Computed values

* K3Nb2O9Pa (No. 164): r²SCAN energy above hull 18 meV/atom, cohesive energy 6.11 eV/atom, density 5.39 g/cm³, formation energy with spin-orbit coupling -2.965 eV/atom